Computed values

MnZnSn in P4/nmm | HISS (remark: not the ground state; without LO-TO splitting) | maximum zone-center phonon frequency (no LO-TO splitting): 202 cm-1
InSc3SeTe5 in R3m | r²SCAN+D3(BJ) | direction-averaged hole mass mh (harmonic mean): 0.296 m₀